Simulation summary

| Crystal | Space group | Case | measured | Functional | Remark | Result |
|---|---|---|---|---|---|---|
| HfPtNiIn | - | (110)-cut slab, film thickness ~9 Å | - | HSE06 | - | work function 4.19 eV |
| NbPd5Ag2 | Fmmm | - | - | r2SCAN | - | volume 15.7 Å³/atom |
| In5N2PAs2 | R3m | - | - | PET-OMAD-S (machine-learned potential) | - | bulk modulus 72 GPa |
| wurtzite-stannite Cu2ZnGeS4 | - | - | band gap = 2.04 eV (orthorhombic) | AM05 | - | calculated widest gap near the Fermi level 0.816 eV; calculated gap between filled and empty levels 0.816 eV |
| FeF3 | I4_1/amd | Ru atom occupying a Fe lattice site (Ru_Fe), substitution level 1/8 | - | HSE12s | - | calculated gap between filled and empty levels 3.188 eV; net spin moment of the cell 4 μB; largest spin moment on one atom 4.370 μB |
| Ba8RhAu4 | R-3m | neutral Au vacancy (V_Au) (site 1 of 2), pure-element reservoirs, 26-atom supercell | - | r2SCAN | - | defect formation energy 0.99 eV |
| KAuCl2 | P63/mmc | - | - | DD-r2SCANH | - | calculated widest gap near the Fermi level 7.205 eV; calculated gap between filled and empty levels 7.205 eV |
| LaPdGeN(100) surface | P4/nmm | 3.9 Å thick layer | - | r2SCAN+SOC | doubtful | work function 2.81 eV |
| Heusler ScPd2Sn(110) surface | - | 4.6 Å thick layer | - | r2SCAN | - | density of states within about 0.2 eV of the Fermi level 0.570 states/eV per atom |
| Ta2MoS5Se | Cm | - | - | r2SCAN+D3(BJ) | - | energy of formation -1.14 eV/atom |
| MgRu2Sn2 | P4/mbm | - | - | PBEsol | - | volume 17.6 Å³/atom |
| TeI4 | P-1 | - | - | HSE06+D3(BJ) | - | calculated widest gap near the Fermi level 2.142 eV; calculated gap between filled and empty levels 2.142 eV |
| SnS2 | I-42d | Al atom occupying a Sn lattice site (Al_Sn), substitution level 1/10 | - | HSE06 | doubtful: it includes the strain energy of another functional's geometry | substitution energy -0.09 eV |
| Cu3AsS4 | P-43m | Ge atom occupying a S lattice site (Ge_S), substitution level 1/16 | - | SevenNet-l3i5 (machine-learned potential) | - | substitution energy 0.71 eV |
| CsAgCl3 | I4/mmm | - | - | PBEsol | - | density of states within about 0.4 eV of the Fermi level 0.214 states/eV per atom |
| Zr4CuC2N | R-3m | - | - | PBEsol | - | lowest optical phonon at the zone centre (negative if imaginary) 92.74 cm⁻¹ |